## am-InGaZnO4, O atom (bonded to 1 Ga and 3 Zn; 2.85 Å from the defect) at an O vacancy (charge +2; the missing O was bonded to 3 In and 1 Ga; nearest metals In at 2.2 Å, Ga at 2.4 Å, In at 2.4 Å, In at 2.6 Å and Ga at 3.4 Å)
LAK on r²SCAN geometries results
remark: such values missed their lab check; a learned potential made the glass
¹⁷O NMR quadrupolar coupling parameter C_Q: -4.24 MHz